Computed values

Calculations on CuV2O6 (P-1) (+1% uniaxial strain along [001]) with HSE (remark: doubtful) yield a mean electron effective mass of 2.35 m_e.
Calculations on C8O4Se2 (Pca21) (on the lattice of C8O4S2) with mBJ yield a mean electron effective mass of 3.18 m_e.
With WC, we obtain for hexagonal La₂O₃ (P3̄m1, trigonal) (+1% uniaxial strain along [11-20]) (remark: doubtful) a mean electron effective mass of 1.33 m_e.
With HSE, we obtain for tetragonal HfSrO₃ (I4/mcm, tetragonal) (+1.5% uniaxial strain along [110], other dimensions held) a mean electron effective mass of 0.58 m_e.
Calculations on Al₄Sc₂InN₇ (R3m, rhombohedral) (-2% biaxial strain in the (0001) plane) with GGA-PBEsol yield a mean electron effective mass of 0.42 m_e.
With DFT-LDA, we obtain for AlCuF₄ (P4̄3m, cubic) a mean electron effective mass of 0.51 m_e.
With HSE, we obtain for Na4CdAs2 (R-3m) (+2.4% biaxial strain in the (0001) plane, other dimensions held) a mean electron effective mass of 0.16 m_e.
With GGA-PBEsol, we obtain for MnCuO₂ (P1̄, triclinic) (-2% biaxial strain in the (001) plane) (remark: doubtful) a mean electron effective mass of 0.84 m_e.
With GGA-PBEsol, we obtain for Na2InBiCl6 (R3) (on the lattice of Na2InBiBr6) (remark: doubtful) a mean electron effective mass of 0.94 m_e.
Calculations on PbTl₂HgBr₄ (C2/m, monoclinic) with r²SCAN yield a mean electron effective mass of 0.35 m_e.
With GFN1-xTB (tight binding), we obtain for willemite-II Si₃N₄ (I4̄3d, cubic) a mean electron effective mass of 0.76 m_e. Experimentally, Si3N4 (amorphous) has an electron mass of 0.5 m_e (film, approximate value).
With r²SCAN, we obtain for Zn₂Sb₂O₇ (C2/m, monoclinic) a mean electron effective mass of 0.29 m_e.
Calculations on C₁₂H₉NOS₂ (P2₁/c, monoclinic) (at 2 GPa) with HISS yield a mean electron effective mass of 3.38 m_e.
With r²SCAN, we obtain for ZnCd₅S₅Se (Cm, monoclinic) a mean electron effective mass of 0.15 m_e.
Calculations on Te₂SeSO₈ (Cm, monoclinic) (-2.4% uniaxial strain along [100], other dimensions held) with GGA-PBEsol yield a mean electron effective mass of 0.50 m_e.
With rVV10, we obtain for CBr4 (I-42m) a mean electron effective mass of 1.10 m_e.